Computed values

## InPdLu (P-62m), J ⟂ [-12-10] within the (10-11) surface plane, single crystal, Fuchs-Sondheimer-type diffuse surfaces with p = 0
r2SCAN + a Boltzmann size-effect model results
remark: not checked against measurements; its bulk resistivity comes from a calculation that missed its lab check; the phonons aren't converged
resistivity of a 5 nm wide square wire at 295 K: 99.6 μΩ·cm
resistivity of a 10 nm wide square wire at 295 K: 73.5 μΩ·cm
resistivity of a 20 nm wide square wire at 295 K: 60.6 μΩ·cm

## Zr<sub>2</sub>Si (I4/mcm), J ⟂ [11-1] within the (101) surface plane, single crystal, Fuchs-Sondheimer-type diffuse surfaces with p = 0
r2SCAN + a Boltzmann size-effect model results
remark: not checked against measurements; its bulk resistivity comes from a calculation that missed its lab check
resistivity of a 5 nm wide square wire at 295 K: 86.4 μΩ·cm
resistivity of a 10 nm wide square wire at 295 K: 56.9 μΩ·cm
resistivity of a 20 nm wide square wire at 295 K: 42.1 μΩ·cm

## MoP (P-6m2), J ⟂ [11-20] within the (0001) surface plane, single crystal, Fuchs-Sondheimer-type diffuse surfaces with p = 0
r2SCAN + a Boltzmann size-effect model results
remark: not checked against measurements; its bulk resistivity comes from a calculation that missed its lab check
resistivity of a 5 nm wide square wire at 295 K: 38.0 μΩ·cm
resistivity of a 10 nm wide square wire at 295 K: 24.9 μΩ·cm
resistivity of a 20 nm wide square wire at 295 K: 18.3 μΩ·cm

## CsCl-type RhMg (Pm-3m), monocrystalline, zero surface specularity, mean over crystallographic orientations
PBEsol + a Boltzmann size-effect model results
remark: not checked against measurements; its bulk resistivity comes from a calculation that missed its lab check
resistivity of a 5 nm wide square wire at 295 K: 20.1 μΩ·cm
resistivity of a 10 nm wide square wire at 295 K: 12.5 μΩ·cm
resistivity of a 20 nm wide square wire at 295 K: 8.61 μΩ·cm
resistivity of a 50 nm wide square wire at 295 K: 6.32 μΩ·cm

## Cu<sub>3</sub>Mg<sub>2</sub>Si (P6<sub>3</sub>/mmc), (10-11) single crystal, transport along [-12-10], fully diffuse surface scattering (p = 0)
r2SCAN + a Boltzmann size-effect model results
remark: not checked against measurements; its bulk resistivity comes from a calculation that missed its lab check
resistivity of a 5 nm wide square wire at 295 K: 33.9 μΩ·cm
resistivity of a 10 nm wide square wire at 295 K: 23.4 μΩ·cm
resistivity of a 20 nm wide square wire at 295 K: 17.4 μΩ·cm

## D022-Ga<sub>3</sub>Ti (I4/mmm), monocrystalline, zero surface specularity, mean over crystallographic orientations
r2SCAN + a Boltzmann size-effect model results
remark: not checked against measurements; its bulk resistivity comes from a calculation that missed its lab check
resistivity of a 5 nm wide square wire at 295 K: 39.4 μΩ·cm
resistivity of a 10 nm wide square wire at 295 K: 25.4 μΩ·cm
resistivity of a 20 nm wide square wire at 295 K: 18.4 μΩ·cm
resistivity of a 50 nm wide square wire at 295 K: 14.2 μΩ·cm

## V<sub>3</sub>B<sub>4</sub> (Immm), J ⟂ [100] within the (001) surface plane, single crystal, Fuchs-Sondheimer-type diffuse surfaces with p = 0
r2SCAN + a Boltzmann size-effect model results
remark: not checked against measurements; its bulk resistivity comes from a calculation that missed its lab check
resistivity of a 5 nm wide square wire at 295 K: 32.3 μΩ·cm
resistivity of a 10 nm wide square wire at 295 K: 21.7 μΩ·cm
resistivity of a 20 nm wide square wire at 295 K: 16.2 μΩ·cm

## L12 Al3Zr (Pm-3m), averaged over orientations, single crystal with fully diffuse surfaces
PBEsol + a Boltzmann size-effect model results
remark: not checked against measurements; its bulk resistivity comes from a calculation that missed its lab check
resistivity of a 5 nm wide square wire at 295 K: 27.5 μΩ·cm
resistivity of a 10 nm wide square wire at 295 K: 18.2 μΩ·cm
resistivity of a 20 nm wide square wire at 295 K: 13.5 μΩ·cm
resistivity of a 50 nm wide square wire at 295 K: 10.7 μΩ·cm

## LiIrGa2 (Fm-3m), averaged over orientations, single crystal with fully diffuse surfaces
RPBE + a Boltzmann size-effect model results
remark: not checked against measurements; its bulk resistivity comes from a calculation that missed its lab check
resistivity of a 5 nm wide square wire at 295 K: 36.0 μΩ·cm
resistivity of a 10 nm wide square wire at 295 K: 27.7 μΩ·cm
resistivity of a 20 nm wide square wire at 295 K: 23.7 μΩ·cm
resistivity of a 50 nm wide square wire at 295 K: 21.4 μΩ·cm

## CuS<sub>2</sub> (Pnnm), J ⟂ [100] within the (001) surface plane, single crystal, Fuchs-Sondheimer-type diffuse surfaces with p = 0
r2SCAN + a Boltzmann size-effect model results
remark: not checked against measurements; its bulk resistivity comes from a calculation that missed its lab check
resistivity of a 5 nm wide square wire at 295 K: 48.6 μΩ·cm
resistivity of a 10 nm wide square wire at 295 K: 37.4 μΩ·cm
resistivity of a 20 nm wide square wire at 295 K: 31.6 μΩ·cm

## S-MgCuAl<sub>2</sub>, monocrystalline, zero surface specularity, mean over crystallographic orientations
PBEsol + a Boltzmann size-effect model results
remark: not checked against measurements; its bulk resistivity comes from a calculation that missed its lab check
resistivity of a 5 nm wide square wire at 295 K: 31.2 μΩ·cm
resistivity of a 10 nm wide square wire at 295 K: 18.7 μΩ·cm
resistivity of a 20 nm wide square wire at 295 K: 12.2 μΩ·cm
resistivity of a 50 nm wide square wire at 295 K: 8.35 μΩ·cm

## Cu<sub>2</sub>CaSi<sub>2</sub> (I4/mmm), J ⟂ [010] within the (101) surface plane, single crystal, Fuchs-Sondheimer-type diffuse surfaces with p = 0
r2SCAN + a Boltzmann size-effect model results
remark: not checked against measurements; its bulk resistivity comes from a calculation that missed its lab check
resistivity of a 5 nm wide square wire at 295 K: 25.4 μΩ·cm
resistivity of a 10 nm wide square wire at 295 K: 16.4 μΩ·cm
resistivity of a 20 nm wide square wire at 295 K: 11.7 μΩ·cm

## NaCl-type ZrP, J ⟂ [110] within the (001) surface plane, single crystal, Fuchs-Sondheimer-type diffuse surfaces with p = 0
r2SCAN + a Boltzmann size-effect model results
remark: not checked against measurements; its bulk resistivity comes from a calculation that missed its lab check
resistivity of a 5 nm wide square wire at 295 K: 46.8 μΩ·cm
resistivity of a 10 nm wide square wire at 295 K: 36.6 μΩ·cm
resistivity of a 20 nm wide square wire at 295 K: 31.9 μΩ·cm

## C54 TiGe<sub>2</sub>, orientation-averaged, single crystal, fully diffuse surfaces, a < b < c
r2SCAN + a Boltzmann size-effect model results
remark: not checked against measurements; its bulk resistivity comes from a calculation that missed its lab check
resistivity of a 5 nm wide square wire at 295 K: 42.5 μΩ·cm
resistivity of a 10 nm wide square wire at 295 K: 28.0 μΩ·cm
resistivity of a 20 nm wide square wire at 295 K: 20.6 μΩ·cm
resistivity of a 50 nm wide square wire at 295 K: 16.3 μΩ·cm

## AlAgLi<sub>2</sub> (F-43m), monocrystalline, zero surface specularity, mean over crystallographic orientations
r2SCAN + a Boltzmann size-effect model results
remark: not checked against measurements; its bulk resistivity comes from a calculation that missed its lab check
resistivity of a 5 nm wide square wire at 295 K: 23.8 μΩ·cm
resistivity of a 10 nm wide square wire at 295 K: 15.1 μΩ·cm
resistivity of a 20 nm wide square wire at 295 K: 10.7 μΩ·cm
resistivity of a 50 nm wide square wire at 295 K: 8.14 μΩ·cm

## Al<sub>2</sub>Zn<sub>2</sub>Ca (I4/mmm), (001) single crystal, transport along [100], fully diffuse surface scattering (p = 0)
r2SCAN + a Boltzmann size-effect model results
remark: not checked against measurements; its bulk resistivity comes from a calculation that missed its lab check
resistivity of a 5 nm wide square wire at 295 K: 28.8 μΩ·cm
resistivity of a 10 nm wide square wire at 295 K: 18.2 μΩ·cm
resistivity of a 20 nm wide square wire at 295 K: 12.8 μΩ·cm